According to r2SCAN, a (100)-oriented LaIrNiAs₂ surface (P4/nmm) (4.4 Å film) has a work function of 3.83 eV.
At the PBEsol level, a (100)-oriented orthorhombic Ag₃Sn surface (4.8 Å film) shows a work function of 4.42 eV.